Simulation summary

At the r²SCAN+rVV10 level, dicobalt hexacarbonyl tert-butylacetylene adsorbed on bare W(110) (coverage 0.67 per nm², intact) (remark: partly dissociated, with a bond stretched by over 18%) shows a q_ads (Bader, net) of -4.98 e and an adsorption-induced work function change of -0.06 eV. According to r²SCAN+rVV10, ZrCl4 adsorbed on bare θ-TaN(0001), ending in Ta (coverage 1.12 per nm², intact) (remark: partly dissociated, with a bond stretched by over 18%; the surface is metastable, as it has a lower form; at best metastable, as a reacted form is lower in r2SCAN+rVV10) has a q_ads (Bader, net) of -1.44 e and an adsorption-induced work function change of -0.53 eV. At the rev-vdW-DF2 level, Mo(NH2)Cp adsorbed on Mo/N-terminated β-Mo2N(001) shows a total net Bader charge summed over the adsorbate atoms of -0.23 e, a work function change upon adsorption at one adsorbate per 1.08 nm² of -0.66 eV and a highest unscaled harmonic adsorbate frequency ω_max of 3392 cm-1. At the r²SCAN+rVV10 level, trifluoroacetylacetone (enol) adsorbed on α-cristobalite SiO2(101) with 2.4 OSiMe3 and 2.4 OH per nm² (molecular adsorption, coverage 0.61 nm⁻²) (remark: distant slab atoms move, so it may depend on the cell's size; one of several forms of this termination; at best metastable, as a reacted form is lower in r2SCAN+rVV10) shows a q_ads (Bader, net) of 0.01 e and a vacuum-level change caused by the adsorbate of 0.10 eV. At the rev-vdW-DF2 level, NH2 on the (0001) surface of ruthenium precovered with 7.9 oxygen atoms per nm² (1.02 nm² surface supercell) shows a total net Bader charge summed over the adsorbate atoms of -0.22 e, a work function change upon adsorption, ΔΦ of -0.50 eV and a highest unscaled harmonic adsorbate frequency ω_max of 3411 cm-1. According to r²SCAN+rVV10, HfI4 adsorbed on Si(100)-(2×1), with one H on each dimer atom (coverage 0.85 per nm², intact) has a q_ads (Bader, net) of 0.02 e and a vacuum-level change caused by the adsorbate of 0.05 eV. According to r²SCAN+rVV10, adsorption system of SiH3(OH) on hydroxylated Al2O3(0001) (α phase), 15.3 bridging OH nm^-2 (molecular adsorption, coverage 0.73 nm⁻²) has a q_ads (Bader, net) of -0.05 e and a vacuum-level change caused by the adsorbate of 0.40 eV. At the r²SCAN+rVV10 level, CO adsorbed on OH-terminated amorphous HfO2 (6.7 OH nm⁻²) (molecular adsorption, coverage 0.84 nm⁻²) (remark: one small patch, and a learned potential made the glass) shows a q_ads (Bader, net) of -0.02 e and a vacuum-level change caused by the adsorbate of -0.08 eV.